Simulation summary

When SnS-structured monolayer PbSnSSe with Sn and S uppermost and Pb and Se lowermost (relaxed from a polar start) is calculated with r²SCAN (remark: not checked against measurements), the armchair lattice parameter aac is 4.483 Å, the zigzag lattice parameter azz is 4.173 Å, the distance between the top and bottom atomic planes is 2.91 Å, the polar metal displacement (armchair direction) is 0.366 Å, the in-plane electric polarisation (P_2D) is 267 pC/m and the vacuum-to-vacuum electrostatic potential step (top minus bottom) is -0.704 V.